Calculated properties

With hybrid DFT (HSE06), we obtain for the complex formed by aluminum substituting for hafnium and silicon substituting for hafnium in ferroelectric orthorhombic HfO₂ (charge 0, spin 1/2, about C1 symmetry, nucleus: O with 1 Si at 1.67 Å and 2 Hf at 2.22 to 2.33 Å, 2.67 Å from the atom with the most spin) (remark: a lower, rearranged state exists; the electron may be partly the host's own) a smallest-magnitude principal value of the ¹⁷O hyperfine tensor of 1.01 MHz, a ¹⁷O HFC principal value A_ii (second largest in magnitude) of 1.13 MHz, a largest-magnitude principal value of the ¹⁷O hyperfine tensor of -9.12 MHz and a core contribution to the ¹⁷O Fermi contact term of 2.49 MHz.

Calculations on the complex formed by carbon substituting for oxygen and carbon substituting for oxygen in ordered Hf₀.₅Zr₀.₅O₂ in Pc, no. 7 (polar orthorhombic phase, Hf and Zr in alternate (001) planes, charge +1, spin 1/2, on the O site with 2 Hf and 2 Zr at a mean 2.19 Å and the O site with 2 Hf and 2 Zr at a mean 2.19 Å, about C1 symmetry, nucleus: O with 2 Hf at 2.05 to 2.12 Å and 1 Zr at 2.06 Å, 2.71 Å from the atom with the most spin) with hybrid DFT (HSE06) (remark: this charge is never the stable one) yield a smallest-magnitude principal value of the ¹⁷O hyperfine tensor of -4.19 MHz, a ¹⁷O HFC principal value A_ii (second largest in magnitude) of -4.62 MHz, a largest-magnitude principal value of the ¹⁷O hyperfine tensor of -16.4 MHz and a core contribution to the ¹⁷O Fermi contact term of 2.74 MHz.

Calculations on the complex formed by fluorine substituting for oxygen and gallium substituting for zirconium in monoclinic ZrO₂ (charge -1, spin 1/2, on the O site with 3 Zr at a mean 2.09 Å, about C1 symmetry, nucleus: O with 1 Ga at 1.92 Å and 2 Zr at 2.01 to 2.11 Å, 1.92 Å from the atom with the most spin) with hybrid DFT (HSE06) (remark: this charge is never the stable one) yield a smallest-magnitude principal value of the ¹⁷O hyperfine tensor of -57.0 MHz, a ¹⁷O HFC principal value A_ii (second largest in magnitude) of -57.4 MHz, a largest-magnitude principal value of the ¹⁷O hyperfine tensor of -77.9 MHz and a core contribution to the ¹⁷O Fermi contact term of 4.55 MHz.

Calculations on ruthenium substituting for aluminum in alpha-Al₂O₃ in R3̄c, no. 167 (charge -2, spin 1/2, about C1 symmetry, nucleus: O with 3 Al at 1.75 to 1.90 Å and 1 Ru at 2.30 Å, 2.3 Å from the atom with the most spin) with hybrid DFT (HSE06) (remark: this charge is never the stable one) yield a smallest-magnitude principal value of the ¹⁷O hyperfine tensor of -83.5 MHz, a ¹⁷O HFC principal value A_ii (second largest in magnitude) of -83.6 MHz, a largest-magnitude principal value of the ¹⁷O hyperfine tensor of -123 MHz and a core contribution to the ¹⁷O Fermi contact term of 9.40 MHz.